Simulation summary

## a parallel bilayer of MoGe2N4 in AbBcBbA BcCaCcB stacking, sites lettered from the bottom, anions in capitals
optB86b-vdW results
remark: not checked against measurements
interlayer spacing between the facing atomic planes: 2.858 Å
electrostatic potential step (vacuum above minus below): 112.6 mV
interlayer shear mode of rigid layers: 16.6 cm-1
interlayer breathing mode of rigid layers: 28.0 cm-1
mean electrostatic potential at the upper layer's atoms minus the lower's: 110.9 mV